DFT results

formula & space group & system & functional & remark & ΔE relative to the P2/m ordered structure (46% unlike pairs) [meV atom⁻¹] \\
\hline
ordered Sc$_2$P$_{0.5}$As$_{0.5}$Bi & Cmmm & P2/m order with 62% unlike pairs & DFT (LDA) & doubtful: it includes the strain energy of another functional's geometry & 119.3 \\
BaSr$_2$MgTe$_4$ & Cmmm & P2/m order with 62% unlike pairs & DFT-PBEsol & - & -39.15 \\
K$_2$SnHfSe$_4$ & Imma & - & rSCAN & doubtful: it includes the strain energy of another functional's geometry & 16.92 \\